Computed values

Au2Ge2Nd (space group I4/mmm) by r²SCAN → Nd 5d PDOS at E_F (states/eV/Nd atom) 0.41, Au 5d PDOS at E_F (states/eV/Au atom) 0.076, Ge 4s PDOS at E_F (states/eV/Ge atom) 0.036, Ge 4p PDOS at E_F (states/eV/Ge atom) 0.22
MnTaTe5 (space group Cmcm) by r²SCAN+rVV10 → Mn 3d PDOS at E_F (states/eV/Mn atom) 0.16, Ta 5d PDOS at E_F (states/eV/Ta atom) 0.17, Te 5s PDOS at E_F (states/eV/Te atom) 0.007, Te 5p PDOS at E_F (states/eV/Te atom) 0.19
AuNSc3 (space group R-3c) by r²SCAN → Sc 3d PDOS at E_F (states/eV/Sc atom) 0.99, Au 5d PDOS at E_F (states/eV/Au atom) 0.075, N 2p PDOS at E_F (states/eV/N atom) 0.041
Ba2Ge4MgZn3 (space group P-4m2) by r²SCAN → Ba 5d PDOS at E_F (states/eV/Ba atom) 0.18, Zn 3d PDOS at E_F (states/eV/Zn atom) 0.014, Ge 4s PDOS at E_F (states/eV/Ge atom) 0.034, Ge 4p PDOS at E_F (states/eV/Ge atom) 0.46